DFT-r2SCAN run on AlIn5N4As2 (P3m1), neutral As vacancy defect (next to 4 In), supercell of 36 atoms finished: mean outward shift of the defect site's first shell of neighbours = -0.350 Å, largest shift of a host atom = 0.399 Å